First-principles data

crystal, space group, method, bulk modulus [GPa]
rhombohedral As15 Ga15 Mn1 Se1, R3m, r2SCAN, 70
tetragonal As4 Sb1 Sc4 Y1, I4/m, r2SCAN, 83